- Sn2Ge9Si5 in Cm, Bi substituting for Ge (site 2 of 9), 1 in 27: LDA substitution energy E<sub>sub</sub> 1.46 eV
- Cd<sub>7</sub>Se<sub>3</sub>Te<sub>4</sub> in R3m, #160, S substitutional on Te (STe) (site 1 of 4), 1 of 12 replaced: r²SCAN substitution energy E<sub>sub</sub> -0.49 eV
- bcc elemental iron in Im-3m, #229, substitutional vanadium, 1 of 32 replaced: PET-OMat-S (machine-learned potential) substitution energy E<sub>sub</sub> -0.60 eV
- Sn<sub>3</sub>Te in P4/mmm, #123, I substitutional on Te (ITe), 1 of 8 replaced: GGA-PBEsol substitution energy E<sub>sub</sub> 0.15 eV
- ScZrBi in I4/mmm, #139, Nb substitutional on Zr (NbZr), 1 of 10 replaced: r2SCAN+rVV10 substitution energy E<sub>sub</sub> 0.49 eV
- SnGe3O8 in P2/m, Se substituting for O (site 3 of 4), 1 in 32: r2SCAN+D3(BJ)-ATM substitution energy E<sub>sub</sub> 6.28 eV
- beryllium telluride (BeTe) in F-43m, #216, S substitutional on Te (STe), 1 of 27 replaced: vdW-DF-cx (remark: doubtful: it includes the strain energy of another functional's geometry) substitution energy E<sub>sub</sub> -1.09 eV
- TaVMo<sub>6</sub> in P4/mmm, #123, Hf substitutional on Ta (Hf<sub>Ta</sub>), 1 of 4 replaced: MACE-MPA-0 (machine-learned potential) substitution energy E<sub>sub</sub> 0.27 eV
- V<sub>4</sub>InC<sub>2</sub>Sb in P-6m2, #187, Zn substitutional on In (Zn<sub>In</sub>), 1 of 4 replaced: r²SCAN substitution energy E<sub>sub</sub> 0.21 eV
- Ba<sub>2</sub>MgBiO<sub>6</sub> in Fm-3m, #225, Cd substitutional on Mg (CdMg), 1 of 4 replaced: optB88-vdW (remark: doubtful: it includes the strain energy of another functional's geometry) substitution energy E<sub>sub</sub> 4.17 eV
- Cu4O3 in I41/amd, Cl substituting for O (site 1 of 2), 1 in 12: HSE (remark: doubtful: it includes the strain energy of another functional's geometry) substitution energy E<sub>sub</sub> 3.29 eV
- rock-salt scandium monosulphide in Fm-3m, #225, Pd substitutional on Sc (PdSc), 1 of 16 replaced: MS-B86bl (remark: doubtful: it includes the strain energy of another functional's geometry) substitution energy E<sub>sub</sub> 1.79 eV
- A15 V<sub>3</sub>Pd, Au substitutional on Pd (Au<sub>Pd</sub>), 1 of 8 replaced: r2SCAN+SOC (remark: doubtful: it includes the strain energy of another functional's geometry) substitution energy E<sub>sub</sub> 0.15 eV
- Cd<sub>4</sub>HgZn<sub>3</sub>Se<sub>8</sub> in P3m1, #156, S substitutional on Se (SSe) (site 4 of 8), 1 of 24 replaced: PET-OMat-S+D3(BJ) (machine-learned potential) substitution energy E<sub>sub</sub> -0.36 eV
- LaRuSbO<sub>6</sub> in P312, #149, Cr substitutional on Ru (CrRu), 1 of 6 replaced: HSE substitution energy E<sub>sub</sub> -2.86 eV
- Ba2GaTe4 in P21/m, P substituting for Te (site 2 of 3), 1 in 16: OFR2 (remark: doubtful: it includes the strain energy of another functional's geometry) substitution energy E<sub>sub</sub> 1.88 eV